Calculated properties

- RuNiCu5Al (Pmm2): PBEsol+DMFT maximum long-time d-shell magnetic moment in the paramagnetic phase 0.306 μB, largest equal-time local magnetic moment of any d shell 1.467 μB, ratio of the quasiparticle effective mass to the band mass 1.374
- BiZnPTe (R-3m): PET-OMat-S+D3(BJ) (machine-learned potential) V/N 25.0 Å3/atom